Crystal	Symmetry	Functional	Bulk modulus B [GPa]
GeHfMn	P6̄2m, no. 189	r2SCAN	124
CrLa₃O₆S₃W	P6₃/m, no. 176	r2SCAN	110
Hf₂P₃Y	Immm, no. 71	r2SCAN	129
Li4P2S6	P-3m1	r2SCAN	38
SrGeSe3	C2/m	r2SCAN+rVV10	35
AlNZr₂	R3̄m, no. 166	r2SCAN	145
Ni₉Sc₂Sn	P4/mmm, no. 123	r2SCAN	170
GaIrPdZr	I4̄m2, no. 119	r2SCAN	194